| crystal | case | theory | remark | quadrupole coupling C_Q of ⁶⁷Zn [MHz] |
|---|---|---|---|---|
| amorphous InGaZnO4 | Zn atom (bonded to 4 O; 3.16 Å from the defect) at interstitial H (charge -1; as a hydroxyl; nearest metals Zn at 2.4 Å, Ga at 2.5 Å, Ga at 2.5 Å, In at 2.7 Å and Zn at 3.2 Å) | HSE06 on r2SCAN geometries | such values missed their lab check; a learned potential made the glass; metals trap two of the electrons, and in HSE06 such forms are almost never as stable as charge +1; includes a lasting rearrangement of the glass | -34.7 |